DFT results

DFT-r2SCAN run on 4H-silicon carbide, point defect Cr_C, chromium shifted off the quasicubic carbon position in the 4H phase, akin to an interstitial with an adjacent vacancy, net charge +1, 3 unpaired electrons finished: d(Cr–Si) for the 4th closest Si atom among the neighbours of Cr and of its initial site = 3.03 Å, stretching constant k(Cr–Si) for the 4th nearest Si among atoms neighboring Cr or its starting site = -1.6 eV/Å²
ωB97M-V//ωB97X-D3(BJ) run on gas-phase dissociation InH(NEt2)⁺ → InH⁺ + NEt2 (remark: not checked against measurements) finished: dissociation energy at 0 K = 3.08 eV
PBE0-D3(BJ)//ωB97X-D3(BJ) run on product complex of the gas-phase reaction Hf(CH3O)(MeCp)2(CH3) + SiH3OH → Hf(OSiH3)(MeCp)2(CH3) + CH3OH, singlet; second reactant: a molecular model of a lone silanol, in its smallest model; surface modeled: silica (remark: not checked against measurements) finished: enthalpy at 298 K with respect to the infinitely separated reactants = -56.6 kJ/mol
r2SCAN+rVV10 run on clean NiAl(110), surface Al atom (bonded to 6 Ni and 4 Al, and to Cl of the adsorbate; 0.1 Å below the adsorbate-free surface's top heavy atom; one of 3 alike) beside reacted WCl6 (split into Cl4W (on Al and Ni) and 2 × Cl (on Al and Ni)), surface coverage 1.08 nm⁻² (remark: other products may be lower) finished: minimum bond distance r_min(Al–Ni) = 2.41 Å, longest Al–Ni bond length = 2.64 Å, min. Al-Al bond distance = 2.79 Å, Al-Al bond length (max) = 2.96 Å, Al–Cl(ads) bond length = 2.30 Å
DD-RSH-CAM run on γ-indium monoselenide (space group R3m), point defect F_Se, at the 3a Wyckoff position with 3 In nearest neighbours, average distance 2.65 Å (remark: this method missed its lab check) finished: transition level ε(-/+) measured from the VBM = 1.00 eV, transition level ε(-/+) measured down from the CBM = 0.44 eV
binary-encounter-Bethe (BEB) theory on Hartree-Fock orbitals with an ωB97M-V threshold run on gaseous Ir(acac)(CO), name: (acetylacetonato)(carbonyl)iridium (remark: not checked against measurements; Hartree-Fock's electronic state may differ from DFT's) finished: electron-impact ionization rate constant (Maxwellian EEDF, T_e = 2 eV) = 9.2e-16 m³/s, electron-impact ionization rate constant (Maxwellian EEDF, T_e = 3 eV) = 5.6e-15 m³/s, electron-impact ionization rate constant (Maxwellian EEDF, T_e = 5 eV) = 3.1e-14 m³/s, electron-impact ionization rate constant (Maxwellian EEDF, T_e = 10 eV) = 1.5e-13 m³/s
PBE0-D3(BJ)//ωB97X-D3(BJ) run on gas-phase dissociation CF3COMe → CF3CO + CH3, parent molecule: 1,1,1-trifluoroacetone (remark: not checked against measurements) finished: BDE(0 K) = 3.76 eV
transition-state theory on rev-vdW-DF2//r2SCAN+rVV10 run on H-passivated Si(001)-(2×1), reaction H* + H* → H2(g) (recombinative desorption) at the two atoms of one dimer (Si-H and Sn-H), 2.36 nm² supercell (remark: r2SCAN+rVV10 missed its lab check on barriers; a higher saddle may lie on the way; the surface rearranged as it relaxed) finished: common logarithm of the reaction rate constant over the barrier (s⁻¹) at T = 400 °C = 1.4, common logarithm of the reaction rate constant over the barrier (s⁻¹) at T = 600 °C = 4.2, common logarithm of the reaction rate constant over the barrier (s⁻¹) at T = 800 °C = 5.9, common logarithm of the reaction rate constant over the barrier (s⁻¹) at T = 1000 °C = 7.1
PBEsol + transition-state theory with r2SCAN vibrations run on Ni2Al3 (space group P-3m1), substitutional Ni on the Al sublattice paired with a single Al vacancy (remark: the same calculation in r2SCAN missed its lab check on diffusion in compounds; its lowest form is Ni vacancy plus 2 × Ni on Al's site; a lower path may exist) finished: log10 D_defect (cm²/s) at 300 °C, in-plane (⊥ c) = -15.9
r2SCAN+rVV10 run on a-C:H with 36 at.% H (modeled as C96H54), one H2O molecule, at one cell's bottleneck, in a ring of 26 C atoms, centred 1.39 Å from the nearest atom of the undisturbed glass, closest contact H to H 1.83 Å, at the transition state (remark: the glass is a bond-switching model; for the intact gas, which may also react with the glass) finished: harmonic vibrational frequency of the guest's 7th highest mode with the glass atoms frozen = 320 cm-1, harmonic vibrational frequency of the guest's 8th highest mode with the glass atoms frozen = 260 cm-1
DFT-r2SCAN run on N on O's site in amorphous In-Ga-Zn oxide (In:Ga:Zn = 1:4:1), at an O site originally bonded to Ga at 1.83 Å, Ga at 1.87 Å, In at 2.25 Å (remark: a learned potential made the glass; not checked against measurements, and a related check on crystals missed; a single hole may be bound too weakly; one site in one model) finished: effective U parameter (correlation energy) = 1.04 eV
DFT-r2SCAN run on amorphous In-Ga-Zn oxide (In:Ga:Zn = 5:1:6), Zn atom (bonded to 4 O; 2.47 Å from the defect) at interstitial H (charge +1; as a hydroxyl; nearest metals Zn at 2.5 Å, Zn at 2.6 Å, In at 2.7 Å, In at 3.0 Å and Zn at 3.3 Å) (remark: such values missed their lab check; a learned potential made the glass) finished: ⁶⁷Zn quadrupole coupling constant (C_Q) = -30.4 MHz, η_Q = 0.33
optB88-vdW//r2SCAN+rVV10 run on β-Si3N4(0001) with mixed OH/NH termination (6.0 and 6.0 groups per nm², respectively), reaction N-H* + HfCl4 → N-HfCl3* + HCl, surface cell area 1.50 nm² (remark: not checked against measurements; other bonds change too; the slab has a lower form) finished: energy change of reaction from isolated reactants to adsorbed products = 0.11 eV, ΔE, separated reactants → separated products = 0.56 eV, product desorption energy = 0.44 eV
HISS run on monoclinic hafnium oxide, point defect P_O, O site, CN = 3 (Hf), d_avg = 2.08 Å, M = 1 μB (q = 0), 0 μB (q = -1) (remark: one charge is never the lowest (negative U); such values missed their lab check) finished: emission bandwidth at 0 K for electron capture by a center of charge 0 = 0.53 eV
HSE06 on r2SCAN geometries run on amorphous In-Zn-O with In:Zn = 1:2, O atom (bonded to 3 In and 1 Zn; 3.44 Å from the defect) at interstitial H (charge +1; as a hydroxyl; nearest metals Zn at 2.4 Å, Zn at 2.6 Å, Zn at 2.6 Å, In at 2.7 Å and Zn at 2.8 Å) (remark: such values missed their lab check; a learned potential made the glass) finished: ¹⁷O quadrupole coupling constant (C_Q) = 2.49 MHz
r2SCAN+rVV10 on rescaled PBEsol geometries run on molybdenum (space group Im-3m), solute element Mn at the (110)-oriented free surface, (5 4 -1) vicinal without reconstruction, Mn adatoms on 11.5 Å wide terraces separated by steps running along [1-11], Mn–Mn spacing 8.1 Å parallel to the steps (remark: relaxed with another moment than this method's) finished: atomic magnetic moment of manganese = 4.0 μ_B
HSE06 (partly with r2SCAN force constants) + T-matrix and Boltzmann transport run on BN (space group F-43m), interstitial Fe, charge +2, no free-carrier scattering, 1e20 defects/cm³ (remark: the same calculation in r2SCAN missed its lab check on dopants that give free carriers; the defect's scattering is probably a little low; from a small supercell, whose images affect the defect strongly; rough, as a distortion around the defect is nearly unstable) finished: κ_lat at 300 K with boundary scattering (L = 20 nm) = 49.9 W/(m K), κ_lat at 300 K with boundary scattering (L = 100 nm) = 101 W/(m K), κ_lat at 300 K with boundary scattering (L = 1000 nm) = 145 W/(m K)
RPBE ΔSCF on r2SCAN+rVV10 geometries run on adsorbate-free CoSi2(111) cut to expose an intact Si-Co-Si sandwich layer, Al atom (in C3H10AlN; bonded to H and N, and to Co and Si of the surface) of reacted AlH3(NMe3) (split into C3H11AlN (on Co and Si) and H (on Co)), surface coverage 0.91 nm⁻² (remark: its lab check passed, but had no case like this; its calibration, in a metal, may not carry over; other products may be lower) finished: aluminum 2p3/2 electron binding energy below the Fermi level after calibration against a single experimental peak = 73.33 eV
DFT-PBEsol run on δ-AuSn (space group P63/mmc) finished: cell parameter a = 4.3328 Å, length of lattice vector c = 5.552 Å; vs lab value: a = 4.322, c = 5.522 Å (B8_1)
rev-vdW-DF2 run on stack of α-In2Se3 (fourfold side up), α-In2Se3 (fourfold side down) and α-In2Se3 (fourfold side down) (bottom to top) in AcBbA BcCaB CaAbC stacking, registry given bottom first, anions in caps (remark: not checked against measurements; rough, as the gap is nearly or fully closed) finished: interlayer gap d between layers 1 and 2 from the bottom, measured between facing atomic planes = 3.022 Å, interlayer gap d between layers 2 and 3 from the bottom, measured between facing atomic planes = 2.904 Å
r2SCAN + Boltzmann transport with a constant mean free path run on BaZn2 (space group C2/c), r2SCAN-optimized geometry, lattice parameters a > b > c (remark: this method missed its lab check; in the main functional it relaxed into a higher symmetry; the mean Hall coefficient's sign depends on the scattering that is assumed; the bands' parts of the mean Hall coefficient nearly cancel, so unequal scattering could change even its sign) finished: ordinary Hall coefficient R_0 in the weak-field limit at 295 K, averaged over directions (negative for electron-like carriers) = -3.60 ×10⁻¹⁰ m³/C
LAK on r2SCAN geometries run on amorphous phase of In-Ga-Zn-O with 2:3:1 cation stoichiometry, O atom (bonded to 2 Ga and 1 Zn; 2.05 Å from the defect) at an O vacancy (charge +2; the missing O was bonded to 1 In, 2 Ga and 1 Zn; nearest metals Ga at 1.9 Å, Ga at 2.2 Å, Zn at 2.3 Å, In at 2.7 Å and Ga at 3.0 Å) (remark: such values missed their lab check; a learned potential made the glass; the sign means little, as η is near 1) finished: ¹⁷O quadrupole coupling constant (C_Q) = 4.62 MHz
LAK on r2SCAN geometries run on amorphous In-Ga oxide (In:Ga = 3:1), O atom (bonded to 4 In; 3.34 Å from the defect) at an O vacancy (charge +2; the missing O was bonded to 2 In and 1 Ga; nearest metals In at 2.5 Å, In at 2.6 Å, Ga at 2.9 Å, Ga at 3.1 Å and In at 3.5 Å) (remark: such values missed their lab check; a learned potential made the glass) finished: ¹⁷O quadrupole coupling constant (C_Q) = -1.86 MHz
r2SCAN+rVV10 run on stack of MoS2, MoS2 and WS2 (bottom to top) in AbA CaC BcB stacking, site order bottom to top, uppercase = anion, coherently strained layers (remark: not checked against measurements) finished: valence band edge E_v at the zone centre relative to the vacuum above the top surface = -5.468 eV, proportion of the valence-band-edge state localised in layer 1 from the bottom = 20 %, proportion of the valence-band-edge state localised in layer 2 from the bottom = 54 %, proportion of the valence-band-edge state localised in layer 3 from the bottom = 26 %, K-valley conduction band edge E_c relative to the vacuum level on the upper side = -4.308 eV, projected weight of the lowest-energy conduction band state on layer 1 from the bottom = 0.00 %